Computed values

We ran r2SCAN+rVV10 on F₂OSn₂ (space group P2₁/m, No. 11) and found that its electron DOS effective mass is 1.2 m0, its conduction band effective density of states Nc at 300 K is 3.3e+19 cm⁻³, its energy of the next conduction band above the lowest one is 0.00 eV, its hole effective mass is 1.1 m0, its density of states effective mass of holes is 1.1 m0 and its effective density of states for holes at T = 300 K is 2.9e+19 cm⁻³.
When La4O3N2 (space group C2/m) is calculated with r2SCAN, the electron DOS effective mass is 1.3 m0, the conduction band effective density of states Nc at 300 K is 3.7e+19 cm⁻³, the energy of the next conduction band above the lowest one is 0.71 eV, the hole effective mass is 2.3 m0, the density of states effective mass of holes is 4.0 m0 and the effective density of states for holes at T = 300 K is 2e+20 cm⁻³.
When Ba₃BiLaS₆ (space group R3̄c, No. 167) is calculated with r2SCAN+rVV10, the electron DOS effective mass is 1.3 m0, the conduction band effective density of states Nc at 300 K is 3.6e+19 cm⁻³, the energy of the next conduction band above the lowest one is 0.10 eV, the hole effective mass is 1.4 m0, the density of states effective mass of holes is 2.2 m0 and the effective density of states for holes at T = 300 K is 8.1e+19 cm⁻³.
We ran r2SCAN on CuPbSe₃Tm (space group Pnma, No. 62) and found that its electron DOS effective mass is 2.0 m0, its conduction band effective density of states Nc at 300 K is 7.3e+19 cm⁻³, its energy of the next conduction band above the lowest one is 0.00 eV, its hole effective mass is 0.91 m0, its density of states effective mass of holes is 1.1 m0 and its effective density of states for holes at T = 300 K is 3e+19 cm⁻³.
When Bi₂CaCdK₂ (space group Ibam, No. 72) is calculated with r2SCAN+rVV10, the electron DOS effective mass is 0.13 m0, the conduction band effective density of states Nc at 300 K is 1.2e+18 cm⁻³, the energy of the next conduction band above the lowest one is 0.44 eV, the hole effective mass is 1.2 m0, the density of states effective mass of holes is 2.4 m0 and the effective density of states for holes at T = 300 K is 9.3e+19 cm⁻³.
When C₁₆H₁₄N₂O₁₀ (space group P1̄, No. 2) is calculated with r2SCAN+rVV10, the electron DOS effective mass is 8.0 m0, the conduction band effective density of states Nc at 300 K is 5.7e+20 cm⁻³, the energy of the next conduction band above the lowest one is 0.91 eV, the hole effective mass is 44 m0, the density of states effective mass of holes is 18 m0 and the effective density of states for holes at T = 300 K is 2e+21 cm⁻³.
When Nb₂O₆Ra (space group P2₁/c, No. 14) is calculated with r2SCAN, the electron DOS effective mass is 2.8 m0, the conduction band effective density of states Nc at 300 K is 1.1e+20 cm⁻³, the energy of the next conduction band above the lowest one is 0.03 eV, the hole effective mass is 2.4 m0, the density of states effective mass of holes is 4.3 m0 and the effective density of states for holes at T = 300 K is 2.2e+20 cm⁻³.
When Br₇CsGe₂Rb₂ (space group C2/m, No. 12) is calculated with r2SCAN+rVV10, the electron DOS effective mass is 0.61 m0, the conduction band effective density of states Nc at 300 K is 1.2e+19 cm⁻³, the energy of the next conduction band above the lowest one is 0.00 eV, the hole effective mass is 0.18 m0, the density of states effective mass of holes is 0.47 m0 and the effective density of states for holes at T = 300 K is 8e+18 cm⁻³.
We ran r2SCAN on LaNb₃O₁₂Sr₃ (space group R3, No. 146) and found that its electron DOS effective mass is 2.5 m0, its conduction band effective density of states Nc at 300 K is 1e+20 cm⁻³, its energy of the next conduction band above the lowest one is 0.06 eV, its hole effective mass is 4.3 m0, its density of states effective mass of holes is 7.9 m0 and its effective density of states for holes at T = 300 K is 5.5e+20 cm⁻³.
We ran r2SCAN+U on LiO₆V₃ (space group P1, No. 1) and found that its electron DOS effective mass is 11 m0, its conduction band effective density of states Nc at 300 K is 8.9e+20 cm⁻³, its energy separation to the next conduction band of the same spin is 0.01 eV, its hole effective mass is 8.3 m0, its density of states effective mass of holes is 9.2 m0 and its effective density of states for holes at T = 300 K is 7e+20 cm⁻³.
When CsNaP₂Zn₂ (space group P3̄m1, No. 164) is calculated with r2SCAN, the electron DOS effective mass is 1.1 m0, the conduction band effective density of states Nc at 300 K is 2.9e+19 cm⁻³, the energy of the next conduction band above the lowest one is 1.20 eV, the hole effective mass is 0.47 m0, the density of states effective mass of holes is 1.3 m0 and the effective density of states for holes at T = 300 K is 3.8e+19 cm⁻³.
We ran r2SCAN+U on CsMnO₄P (space group Pna2₁, No. 33) and found that its electron DOS effective mass is 0.48 m0, its conduction band effective density of states Nc at 300 K is 8.3e+18 cm⁻³, its energy separation to the next conduction band of the same spin is 1.15 eV, its hole effective mass is 8.4 m0, its density of states effective mass of holes is 8.9 m0 and its effective density of states for holes at T = 300 K is 6.6e+20 cm⁻³.
When Bi₂Cl₂STe (space group P3m1, No. 156) is calculated with r2SCAN+rVV10, the electron DOS effective mass is 1.0 m0, the conduction band effective density of states Nc at 300 K is 2.6e+19 cm⁻³, the energy of the next conduction band above the lowest one is 1.06 eV, the hole effective mass is 2.5 m0, the density of states effective mass of holes is 5.5 m0 and the effective density of states for holes at T = 300 K is 3.2e+20 cm⁻³.
When BaPd2F8 (space group C2/m) is calculated with r2SCAN, the electron DOS effective mass is 12 m0, the conduction band effective density of states Nc at 300 K is 1.1e+21 cm⁻³, the energy separation to the next conduction band of the same spin is 0.00 eV, the hole effective mass is 11 m0, the density of states effective mass of holes is 10 m0 and the effective density of states for holes at T = 300 K is 8.3e+20 cm⁻³.
When GdHI₂ (space group P6₃/mmc, No. 194) is calculated with r2SCAN+rVV10, the electron DOS effective mass is 33 m0, the conduction band effective density of states Nc at 300 K is 4.8e+21 cm⁻³, the energy separation to the next conduction band of the same spin is 0.00 eV, the hole effective mass is 1.2 m0, the density of states effective mass of holes is 2.0 m0 and the effective density of states for holes at T = 300 K is 7.1e+19 cm⁻³.
When BiCu₃FeO₁₂Sr₃Y₂ (space group Amm2, No. 38) is calculated with r2SCAN+U, the electron DOS effective mass is 1.4 m0, the conduction band effective density of states Nc at 300 K is 4.1e+19 cm⁻³, the energy separation to the next conduction band of the same spin is 0.12 eV, the energy of the opposite-spin conduction band minimum above the CBM is 0.07 eV, the hole effective mass is 0.68 m0 and the density of states effective mass of holes is 1.6 m0.
We ran r2SCAN on Cs2Rb3IO6 (space group C2/m) and found that its electron DOS effective mass is 0.46 m0, its conduction band effective density of states Nc at 300 K is 7.9e+18 cm⁻³, its energy of the next conduction band above the lowest one is 2.07 eV, its hole effective mass is 8.4 m0, its density of states effective mass of holes is 16 m0 and its effective density of states for holes at T = 300 K is 1.6e+21 cm⁻³.
We ran r2SCAN+U on Al₄Mn₂O₁₈Si₅ (space group Cccm, No. 66) and found that its electron DOS effective mass is 0.56 m0, its conduction band effective density of states Nc at 300 K is 1e+19 cm⁻³, its energy separation to the next conduction band of the same spin is 0.91 eV, its density of states effective mass of holes is 22 m0, its effective density of states for holes at T = 300 K is 2.6e+21 cm⁻³ and its VB1–VB2 splitting in the spin channel of the VBM is 0.01 eV.
We ran r2SCAN on lithium thiophosphate (space group Pmn2₁, No. 31) and found that its electron DOS effective mass is 2.2 m0, its conduction band effective density of states Nc at 300 K is 8.4e+19 cm⁻³, its energy of the next conduction band above the lowest one is 0.03 eV, its hole effective mass is 1.8 m0, its density of states effective mass of holes is 1.8 m0 and its effective density of states for holes at T = 300 K is 6e+19 cm⁻³.
We ran r2SCAN on tetragonal zircon BiVO4 (space group I41/amd) and found that its electron DOS effective mass is 6.4 m0, its conduction band effective density of states Nc at 300 K is 4e+20 cm⁻³, its energy of the next conduction band above the lowest one is 0.34 eV, its hole effective mass is 0.88 m0, its density of states effective mass of holes is 1.7 m0 and its effective density of states for holes at T = 300 K is 5.5e+19 cm⁻³.
When BaFO₂Sc (space group P4/mmm, No. 123) is calculated with r2SCAN, the electron DOS effective mass is 1.8 m0, the conduction band effective density of states Nc at 300 K is 5.9e+19 cm⁻³, the energy of the next conduction band above the lowest one is 0.00 eV, the hole effective mass is 1.5 m0, the density of states effective mass of holes is 2.7 m0 and the effective density of states for holes at T = 300 K is 1.1e+20 cm⁻³.
When AmGdO₈V₂ (space group I4̄m2, No. 119) is calculated with r2SCAN, the electron DOS effective mass is 24 m0, the conduction band effective density of states Nc at 300 K is 2.9e+21 cm⁻³, the energy separation to the next conduction band of the same spin is 0.57 eV, the hole effective mass is 31 m0, the density of states effective mass of holes is 14 m0 and the effective density of states for holes at T = 300 K is 1.3e+21 cm⁻³.
When Al₂₂Mg₇O₄₀ (space group Cm, No. 8) is calculated with r2SCAN, the electron DOS effective mass is 0.66 m0, the conduction band effective density of states Nc at 300 K is 1.4e+19 cm⁻³, the energy of the next conduction band above the lowest one is 0.71 eV, the hole effective mass is 4.8 m0, the density of states effective mass of holes is 5.7 m0 and the effective density of states for holes at T = 300 K is 3.4e+20 cm⁻³.
We ran r2SCAN+U+rVV10 on NiH₂P₂O₆·6H₂O (space group P2₁/c, No. 14) and found that its electron DOS effective mass is 17 m0, its conduction band effective density of states Nc at 300 K is 1.8e+21 cm⁻³, its energy separation to the next conduction band of the same spin is 0.00 eV, its energy of the opposite-spin conduction band minimum above the CBM is 0.54 eV, its hole effective mass is 23 m0 and its density of states effective mass of holes is 12 m0.